formula & symmetry & case & functional & result \\
\hline
triclinic MnVP2O8F2 & P-1 & point defect O_i^×, 28-atom cell, from the pure elements & r2SCAN & E_form 2.07 eV \\
rhombohedral CaIrO3 & R-3 & - & MACE-MPA-0 (machine-learned potential) & formation enthalpy -1.78 eV/atom \\